Ti2CoAl (Cm) was studied in PBEsol, where its D(E) averaged from about 0.4 eV below to about 0.4 eV above EF equals 1.043 states/eV per atom and its maximum spin magnetic moment on a single atom equals 0.000 μ_B.

Within HSE06, a neutral Sn vacancy (V_Sn) in tetragonal CdSn2Te3 (I4/mmm, No. 139) (supercell of 30 atoms) is found to have a D(E) averaged from about 0.4 eV below to about 0.4 eV above EF of 0.235 states/eV per atom.

Within PBEsol, Li at the Au position (Li_Au) in monoclinic Sr2AuZn5 (P2_1/m, No. 11) (on 1 of 4 sublattice sites) is found to have a D(E) averaged from about 0.4 eV below to about 0.4 eV above EF of 0.534 states/eV per atom.

Within N12, Ca substituting for Sr (site 2 of 2) in Sr2ZnAl3 (Cm) (1 in 8) is found to have a D(E) averaged from about 0.4 eV below to about 0.4 eV above EF of 0.456 states/eV per atom.

Au at the Co position (Au_Co) (site 1 of 6) in hexagonal Co11Cu3 (P-6m2, No. 187) (x_Au = 9.09%) was studied in r2SCAN, where its D(E) averaged from about 0.4 eV below to about 0.4 eV above EF equals 0.674 states/eV per atom, its spin polarisation near the Fermi level equals -60.07 %, its total magnetic moment per cell equals 17.57 μ_B and its maximum spin magnetic moment on a single atom equals 1.867 μ_B.

Within PBEsol, Cd at the Pd position (Cd_Pd) (next to 10 Pd and 4 Te) in cubic Pd13Te3 (Fd-3m, No. 227) (on 1 of 26 sublattice sites) is found to have a D(E) averaged from about 0.4 eV below to about 0.4 eV above EF of 0.577 states/eV per atom.

A neutral Co vacancy (Vac_Co) (site 7 of 7) in orthorhombic V3Co13 (Amm2, No. 38) (supercell of 32 atoms) was studied in r2SCAN (remark: doubtful), where its D(E) averaged from about 0.4 eV below to about 0.4 eV above EF equals 0.939 states/eV per atom, its spin polarisation near the Fermi level equals -40.57 %, its total magnetic moment per cell equals 31.28 μ_B and its maximum spin magnetic moment on a single atom equals 1.873 μ_B.

Within r2SCAN, orthorhombic Ca2Ni4AlGa3 (C222, No. 21) is found to have a D(E) averaged from about 0.4 eV below to about 0.4 eV above EF of 0.554 states/eV per atom.

N substituting for O (site 1 of 3) in WPO5 (C2/c) (1 in 20) was studied in HSE06, where its D(E) averaged from about 0.4 eV below to about 0.4 eV above EF equals 0.224 states/eV per atom.

Within SCAN, Nb substituting for Hf in Hf2Si (I4/mcm) (25% Nb) is found to have a D(E) averaged from about 0.4 eV below to about 0.4 eV above EF of 0.432 states/eV per atom.

Within LDA, W at the Nb position (W_Nb) in trigonal HfNb2C3 (P-3m1, No. 164) (on 1 of 8 sublattice sites) is found to have a D(E) averaged from about 0.4 eV below to about 0.4 eV above EF of 0.321 states/eV per atom.

Within HISS, Ge at the Te position (Ge_Te) in moncheite (PtTe2) (on 1 of 18 sublattice sites) is found to have a D(E) averaged from about 0.4 eV below to about 0.4 eV above EF of 0.190 states/eV per atom.

Within HSEsol, trigonal LaPdCd (P31m, No. 157) is found to have a D(E) averaged from about 0.4 eV below to about 0.4 eV above EF of 0.589 states/eV per atom.

Tl at the In position (Tl_In) in rhombohedral La3InO (R-3m, No. 166) (on 1 of 7 sublattice sites) was studied in r2SCAN-L, where its D(E) averaged from about 0.4 eV below to about 0.4 eV above EF equals 0.721 states/eV per atom.

Neutral interstitial Nb (Nb_i) in cubic Rb2NbCl6 (Fm-3m, No. 225) (supercell of 36 atoms) was studied in PBEsol, where its D(E) averaged from about 0.4 eV below to about 0.4 eV above EF equals 0.741 states/eV per atom.

Within HSE06, monoclinic NiAgRuCu2Al5 (Cm, No. 8) is found to have a D(E) averaged from about 0.4 eV below to about 0.4 eV above EF of 0.270 states/eV per atom.

Within HSE06, a neutral C vacancy (V_C) in tetragonal ScTi2InC (P4/mmm, No. 123) (supercell of 30 atoms) is found to have a D(E) averaged from about 0.4 eV below to about 0.4 eV above EF of 0.597 states/eV per atom.

Within rev-vdW-DF2, Ag substituting for Mo in Ta3W2Mo (Cmmm) (25% Ag) is found to have a D(E) averaged from about 0.4 eV below to about 0.4 eV above EF of 0.678 states/eV per atom.

Within HSE06, a neutral Mn-on-Cu antisite (site 1 of 2) in MnAuCu6 (P-6m2) (24-atom cell) (remark: not the ground state) is found to have a D(E) averaged from about 0.4 eV below to about 0.4 eV above EF of 0.260 states/eV per atom, a spin polarisation near the Fermi level of -1.46 %, a total magnetic moment per cell of 18.5 μ_B and a maximum spin magnetic moment on a single atom of 4.415 μ_B.

Ce at the Ti position (Ce_Ti) in C54 TiSi2 (Fddd, No. 70) (on 1 of 12 sublattice sites) was studied in HSE06, where its D(E) averaged from about 0.4 eV below to about 0.4 eV above EF equals 0.321 states/eV per atom.

Hf at the Ti position (Hf_Ti) (next to 4 Co, 6 Ti and 4 W) in tetragonal Ti4WCo3 (P4/mmm, No. 123) (on 1 of 16 sublattice sites) was studied in HISS, where its D(E) averaged from about 0.4 eV below to about 0.4 eV above EF equals 0.565 states/eV per atom.

orthorhombic SrMg5In2 (Immm, No. 71) was studied in PBEsol, where its D(E) averaged from about 0.4 eV below to about 0.4 eV above EF equals 0.392 states/eV per atom.

Within SOGGA, a neutral Mg vacancy (V_Mg) in rhombohedral Mg2InN (R-3m, No. 166) (supercell of 28 atoms) (remark: doubtful) is found to have a D(E) averaged from about 0.4 eV below to about 0.4 eV above EF of 0.257 states/eV per atom.

Within HSE06, monoclinic Nb6Co2BiSb (Pm, No. 6) is found to have a D(E) averaged from about 0.4 eV below to about 0.4 eV above EF of 0.470 states/eV per atom and an alloy formation enthalpy from the P21/m parent compounds Nb3CoBi and Nb3CoSb of 2.302 meV/atom.

Sb substituting for Si (site 3 of 5) in VCoNi3Si7 (Amm2) (1 in 14) was studied in r2SCAN, where its D(E) averaged from about 0.4 eV below to about 0.4 eV above EF equals 0.405 states/eV per atom.

Ni at the Fe position (Ni_Fe) in cubic FePd7 (Fm-3m, No. 225) (on 1 of 4 sublattice sites) was studied in r2SCAN, where its D(E) averaged from about 0.4 eV below to about 0.4 eV above EF equals 1.049 states/eV per atom, its spin polarisation near the Fermi level equals -49.81 %, its total magnetic moment per cell equals 22.34 μ_B and its maximum spin magnetic moment on a single atom equals 3.634 μ_B.

P at the Se position (P_Se) (site 4 of 4) in 6R-TaSe2 (R3m, No. 160) (x_P = 6.25%) was studied in HSE06+D3(BJ) (remark: doubtful: the cells may differ in a second way, such as a distortion that only some of them made, so their differences needn't come from the stated change), where its D(E) averaged from about 0.4 eV below to about 0.4 eV above EF equals 0.381 states/eV per atom.

Pt at the Ir position (Pt_Ir) in monoclinic MgIrP (P2_1/c, No. 14) (x_Pt = 12.5%) was studied in HSE06, where its D(E) averaged from about 0.4 eV below to about 0.4 eV above EF equals 0.160 states/eV per atom.

Zn at the Al position (Zn_Al) (next to 6 Ni) in trigonal Pt2Ni2Cu2Al9 (P-3m1, No. 164) (on 1 of 27 sublattice sites) was studied in PBEsol, where its D(E) averaged from about 0.4 eV below to about 0.4 eV above EF equals 0.223 states/eV per atom.

monoclinic MgScNb2N4 (P2/m, No. 10) was studied in HISS, where its D(E) averaged from about 0.4 eV below to about 0.4 eV above EF equals 0.276 states/eV per atom.

Within LAK, orthorhombic ordered Sc3Te0.5Se0.5 (Amm2, No. 38) is found to have a D(E) averaged from about 0.4 eV below to about 0.4 eV above EF of 0.909 states/eV per atom.

Within r2SCAN, a neutral W vacancy in TaW2Mo5 (I4/mmm) (32-atom cell) is found to have a D(E) averaged from about 0.4 eV below to about 0.4 eV above EF of 0.568 states/eV per atom.